DFT results

Task: estimate the r²SCAN+D3(BJ) result for Y2SnGe (Amm2) (1 + 1 superlattice).
Answer: DOS within ~0.4 eV of E<sub>F</sub> 0.484 states/eV per atom

Task: estimate the DFT (PBEsol) result for triclinic Pd<sub>4</sub>Mn<sub>4</sub>Co<sub>2</sub>PtFe (P1, #1) (superlattice with 2/2 periodicity) (remark: not the ground state; doubtful).
Answer: DOS within ~0.4 eV of E<sub>F</sub> 1.072 states/eV per atom and maximum atom-resolved spin moment 3.601 Bohr magnetons

Q: What does r²SCAN+rVV10 give for 3R-niobium(IV) sulfide?
A: The DOS within ~0.4 eV of E<sub>F</sub> is 0.694 states/eV per atom.

Q: What does LAK give for VB (Pnma)?
A: The DOS within ~0.4 eV of E<sub>F</sub> is 0.273 states/eV per atom.

Task: estimate the OFR2 result for orthorhombic SnSb (tin antimonide) (Pmna, #53) (superlattice with 4/4 periodicity).
Answer: DOS within ~0.4 eV of E<sub>F</sub> 0.495 states/eV per atom

Q: What does hybrid DFT (HSE06) give for Hf4C (Pm-3m)?
A: The DOS within ~0.4 eV of E<sub>F</sub> is 0.949 states/eV per atom.

Task: estimate the BEEF-vdW result for TiCo2Pt (P4/mmm).
Answer: DOS within ~0.4 eV of E<sub>F</sub> 0.911 states/eV per atom, spin polarisation in the vicinity of the Fermi level -63.16 % and maximum atom-resolved spin moment 1.128 Bohr magnetons

Q: What does DFT (r2SCAN) give for tetragonal strontium rhodium nickel antimonide (SrRhNiSb<sub>2</sub>) (P4/nmm, #129)?
A: The DOS within ~0.4 eV of E<sub>F</sub> is 0.587 states/eV per atom.

Q: What does DFT (r2SCAN) give for tetragonal Co<sub>4</sub>CuAg intermetallic (P4/mmm, #123) (superlattice with 1/1 periodicity)?
A: The DOS within ~0.4 eV of E<sub>F</sub> is 0.717 states/eV per atom, the spin polarisation in the vicinity of the Fermi level is -64.72 % and the maximum atom-resolved spin moment is 1.890 Bohr magnetons.

Task: estimate the hybrid DFT (HSE06) result for cubic Zr<sub>3</sub>Cd intermetallic (Pm-3n, #223).
Answer: DOS within ~0.4 eV of E<sub>F</sub> 0.655 states/eV per atom

Q: What does LDA (VWN) give for hexagonal BaCo<sub>3</sub>Pb<sub>2</sub> intermetallic (P6/mmm, #191)?
A: The DOS within ~0.4 eV of E<sub>F</sub> is 1.412 states/eV per atom.

Task: estimate the DFT (r2SCAN) result for MnCoN2 (P-4m2) (4 + 4 superlattice).
Answer: DOS within ~0.4 eV of E<sub>F</sub> 0.705 states/eV per atom

Q: What does TPSS give for orthorhombic Ti<sub>4</sub>MnCr intermetallic (Cmmm, #65) (superlattice with 1/1 periodicity)?
A: The DOS within ~0.4 eV of E<sub>F</sub> is 1.505 states/eV per atom.

Q: What does v2-sregTM give for TaNiP (Pnma)?
A: The DOS within ~0.4 eV of E<sub>F</sub> is 0.340 states/eV per atom.

Task: estimate the GAM result for tetragonal SrZnIn<sub>2</sub>Sn intermetallic (I4mm, #107).
Answer: DOS within ~0.4 eV of E<sub>F</sub> 0.373 states/eV per atom

Task: estimate the r²SCAN+D3(BJ) result for trigonal hafnium vanadium selenide (HfVSe<sub>4</sub>) (P-3m1, #164) (superlattice with 1/1 periodicity).
Answer: DOS within ~0.4 eV of E<sub>F</sub> 0.397 states/eV per atom, spin polarisation in the vicinity of the Fermi level 73.33 % and maximum atom-resolved spin moment 1.450 Bohr magnetons

Q: What does DFT (PBEsol) give for monoclinic cobalt palladium silicide (CoPdSi<sub>2</sub>) (P2<sub>1</sub>, #4)?
A: The DOS within ~0.4 eV of E<sub>F</sub> is 0.385 states/eV per atom.

Task: estimate the optB86b-vdW result for orthorhombic Pt<sub>5</sub>Sn intermetallic (Cmmm, #65).
Answer: DOS within ~0.4 eV of E<sub>F</sub> 0.808 states/eV per atom

Q: What does WC give for AlB2-type titanium diboride?
A: The DOS within ~0.4 eV of E<sub>F</sub> is 0.142 states/eV per atom.

Q: What does WC give for tetragonal Ta<sub>4</sub>CuGa intermetallic (I422, #97)?
A: The DOS within ~0.4 eV of E<sub>F</sub> is 0.722 states/eV per atom.

Task: estimate the DFT (PBEsol) result for tetragonal AlGaSnBi<sub>2</sub> intermetallic (P4/nmm, #129) (superlattice with 1/1 periodicity).
Answer: DOS within ~0.4 eV of E<sub>F</sub> 0.526 states/eV per atom

Task: estimate the DFT (r2SCAN) result for tetragonal MoCoRhGa intermetallic (P4/nmm, #129) (superlattice with 1/1 periodicity).
Answer: DOS within ~0.4 eV of E<sub>F</sub> 0.525 states/eV per atom, spin polarisation in the vicinity of the Fermi level 25.36 % and maximum atom-resolved spin moment 1.069 Bohr magnetons

Q: What does DFT (PBEsol) give for A15 Nb3Sn (Pm-3n) (remark: doubtful: the average over energy may be far from the value at the Fermi level itself, and can even change the other way)?
A: The DOS within ~0.4 eV of E<sub>F</sub> is 1.170 states/eV per atom.

Task: estimate the DFT (PBEsol) result for orthorhombic niobium platinum germanide (NbPtGe) (Pnma, #62).
Answer: DOS within ~0.4 eV of E<sub>F</sub> 0.636 states/eV per atom